First-principles data

With derived from HSE06, and from a hydrogen-like model (on r2SCAN+rVV10's band mass), and from the study of a defect (r2SCAN+rVV10, against HSE06's band edges), we obtain for the point defect Ge(Al) in Al₁₁As₂₇Mg₈Sn₈ (No. 82) a formation energy of ionised Ge at the conduction-band bottom of -0.27 eV.